DFT results

With r²SCAN+U, we obtain for Cs2MnVF6 (P-6m2) a density ρ of 4.72 g cm⁻³ and a decomposition energy (negative if stable) of 3 meV per atom. Calculations on Co2AlSi2 (P-3m1) with PBE yield a density ρ of 5.39 g cm⁻³, a decomposition energy (negative if stable) of 8 meV per atom, a cohesion energy of 5.05 eV/atom and a density of states at the Fermi level of 0.30 per eV per atom.